With r2SCAN, we obtain for strontium gold oxide (SrAuO$_{2}$) (P4/mmm) a density of states within about 0.2 eV of the Fermi level of 0.114 states/eV per atom, a shear modulus (Hill average) of 47.82 GPa, a Young's modulus (Hill average) of 125.5 GPa, an elastic constant C11 of 285.6 GPa, an elastic constant C12 of 148.0 GPa and an elastic constant C13 of 31.46 GPa.
Calculations on S$_{2}$SeY$_{2}$ (Immm) with PET-OMAD-S+D3(BJ) (machine-learned potential) yield a volume of 25.6 Å³ per atom.
With PET-MAD-S 1.6 (machine-learned potential), we obtain for Re$_{5}$Ag$_{3}$ intermetallic (Cmm2) a volume of 15.7 Å³ per atom.
Calculations on VAu$_{3}$ intermetallic (P6$_{3}$/mmc) with LDA yield a largest spin moment on one atom of 2.190 μB.
With PET-OMat-S (machine-learned potential), we obtain for Ca$_{3}$Cl$_{2}$Fe$_{2}$O$_{4}$ (I4/mmm) a volume of 15.5 Å³ per atom.
With PBEsol, we obtain for Al$_{2}$As$_{3}$Ga$_{4}$P$_{3}$ (Pm) (+1.2% [100] uniaxial strain) a hole mass (harmonic mean over directions) of 0.175 m_e, an energy relative to the unstrained cell of 1.128 meV/atom and a uniaxial stress, positive in tension of 1.461 GPa.
Calculations on PdNi2Cu2In (P3m1) with PBEsol yield a lattice constant a of 4.150 Å, a lattice constant c of 5.209 Å, a density of 9.956 g/cm³ and a mean distance to the nearest neighbour of 2.514 Å.
Calculations on magnesium copper iodide (MgCu$_{2}$I$_{4}$) (I$\bar{4}$2m) with PBEsol yield a formation energy of -0.67 eV per atom.